Q: What does hybrid DFT (HSE06) give for the Ag₂B₂Se₃S(001) surface in C2 (Se termination above B, from the bulk band edges)?
A: The ionization potential is 6.0 eV.

Task: estimate the r2SCAN+U result for a random alloy of LaTi0.5Ga0.5O3 in Pnma.
Answer: mean nearest neighbour distances (Ti–O) 2.04 Å and mean nearest neighbour distances (Ga–O) 2.00 Å

Task: estimate the r2SCAN+rVV10 with HSE06 band edges result for a S substitutional on Te in alpha-GeTe (in the growth regime where the defect forms most readily).
Answer: formation energy with Fermi level in mid gap 0.34 eV

Q: What does hybrid DFT (HSE06) give for Sn on In's site in InGaAs2 in I-42d (remark: further charges may be stable)?
A: The transition level above valence band (+1/0) is 0.86 eV and the transition level below conduction band (+1/0) is 0.00 eV.

Q: What does r2SCAN with HSE06 band edges give for a vacant O site in M-type YTaO₄ (8f (0.24, 0.47, 0.21))?
A: The emission width at 300 K (hole capture at charge +1) is 0.70 eV.

Q: What does r2SCAN with HSE06 band edges give for N on O's site in cristobalite-type BPO4 in I-4?
A: The emission width at 300 K (electron capture at charge 0) is 0.95 eV.

Q: What does hybrid DFT (HSE06) give for the ZnSb₂F₁₂(011) surface in P1̄ (F termination above F and F, from the bulk band edges)?
A: The electron affinity is 6.1 eV.

Q: What does r2SCAN with HSE06 band edges give for Ge vacancy in CaMg3GeN4 in Cm?
A: The transition level above valence band (+2/0) is 0.95 eV, the transition level below conduction band (+2/0) is 1.38 eV, the transition level above valence band (-3/-4) is 2.19 eV and the transition level below conduction band (-3/-4) is 0.13 eV.

Q: What does DFT (r2SCAN) give for the NaCl-type YAs(110) surface (a half-occupied layer of YAs termination above YAs)?
A: The surface energy is 1.1 J/m².

Task: estimate the r2SCAN with HSE06 band edges result for the H interstitial in Ruddlesden–Popper Sr₃Ti₂O₇ in I4/mmm (in the growth regime where the defect forms most readily).
Answer: formation energy with Fermi level at valence band top (charge +1) -1.54 eV and formation energy with Fermi level at valence band top (charge -1) 5.01 eV

Task: estimate the r2SCAN with HSE06 band edges result for a F substitutional on O in BiGaTeO₆ in P312 (in the growth regime where the defect forms most readily).
Answer: formation energy with Fermi level at valence band top (charge +1) -0.92 eV, formation energy with Fermi level at valence band top (charge 0) 1.60 eV and formation energy with Fermi level at valence band top (charge -1) 3.47 eV

Q: What does r2SCAN+rVV10 give for a neutral vacant Cu site in chalcopyrite CuAlTe₂ (Cu-rich)?
A: The unrelaxed formation energy is 0.34 eV.